DFT results

trigonal TaNb$_2$C$_3$ (P-3m1), Mo$_{\mathrm{Nb}}$, 1 in every 8 substituted
functional: DFT (PBEsol)
cell parameter a: 3.138 Å
cell parameter along the c axis: 7.688 Å
⟨d⟩ from the doped site to its 6 NNs: 2.217 Å
ΔV$_{atom}$/V$_{atom}$: -0.623 %

FeCo, (110) film, ~8 Å thick
functional: DFT (PBE)
vacuum work function: 4.88 eV

1T-stannic selenide (P-3m1), sheet, 3-layer stack
functional: PBE+D3(BJ)
avg. NN distance r$_{NN}$: 2.726 Å
geometric thickness (center to center of the outermost atoms): 15.24 Å
average layer spacing d$_{avg}$: 6.027 Å

2H-indium(II) selenide (P6$_3$/mmc), Ge$_{\mathrm{In}}$, biaxial ε$_∥$ = -4.5% on (0001), doping level 1/16
functional: DFT-LDA
remark: doubtful: the moment doesn't fit the electron count, so bands are partly filled on this k-mesh
total spin moment per cell: 0.600 μB
largest local spin magnetic moment μ$_{spin}$: 0.139 μB

rhombohedral YGaO$_3$ (R-3c)
functional: DFT (r2SCAN)
calculated band gap: 4.35 eV

trigonal TaSiC$_2$ (P3m1), As$_{\mathrm{C}}$ (next to 1 Si and 3 Ta), 1 in every 16 substituted
functional: optB88-vdW
remark: doubtful: it includes the strain energy of another functional's geometry
ΔE$_{sub}$: 2.45 eV

Te5Se (P2), (100) surface, 17.4 Å film
functional: HSE06@PBE
calculated band gap: 0.75 eV

monoclinic SnPb$_2$Se$_2$Te (C2/m), Ga$_{\mathrm{Sn}}$, 1 in every 5 substituted
functional: DFT-LDA
remark: doubtful
ΔE$_{sub}$: 0.12 eV

W4Se7Te (P3m1), neutral W vacancy (site 3 of 4), 36-atom cell
functional: GFN1-xTB (tight binding)
calculated gap between the highest occupied and lowest unoccupied levels: 0.000 eV

GaAl4Sb5 (Imm2)
functional: WC
calculated max. energy gap near E$_F$: 0.862 eV
calculated gap between the highest occupied and lowest unoccupied levels: 0.862 eV
experimental value: Al0.8Ga0.2Sb (alloy, F-43m): band gap 1.49 eV (300 K, cast ingot, p-type 8.6e17 to 2.8e18 cm-3, optical)

Cd2ZnS2Se (I-4m2)
functional: WC
calculated band gap: 0.84 eV

L12 ScPd3 (Pm-3m), (111) surface, 6.8 Å film
functional: DFT (PBEsol)
vacuum work function: 4.59 eV